According to DD-RSH-CAM, orthorhombic ordered Ga₀.₂₅Al₀.₇₅Sb in Pmm2 has a calculated largest E_g near the Fermi energy of 1.367 eV and a calculated highest occupied to lowest unoccupied eigenvalue gap of 1.367 eV.
According to DFT (PBEsol), the (11-20) surface of LaCu2InO4 in P-3m1 (5.4 Å film) has a VBM depth below vacuum of 4.1 eV.
According to DFT (PBEsol), an orthorhombic TiRh₂(001) slab in Pnma (15.6 Å film) has a surface energy γ of 2.4 J/m2.
At the HISS level, the (010) surface of TcP3 in Pnma (4.6 Å film) (remark: doubtful: it includes the strain energy of another functional's geometry) shows a surface energy γ of 1.7 J/m2.
At the PET-OMat-S (machine-learned potential) level, Pb substituting for Ag (next to 10 Ag and 2 Sn) in Ag8Sn in I4/mmm (1 in 24) shows a substitution energy of 0.5 eV.
At the r2SCAN meta-GGA level, a Cl_S center in a sheet of GdSI (1 in 12) (remark: doubtful) shows a work function of 3.9 eV.
According to HSE06 hybrid DFT, a monoclinic MgCuInTe₃(010) slab in Cm (8.9 Å film) has a calculated smallest direct gap of 2.092 eV.
At the HSE12 level, a Bi_P center in orthorhombic Nb₅B₂P in Fmmm (1 in 4) shows a DOS within ~0.4 eV of E_F of 0.197 states/eV per atom.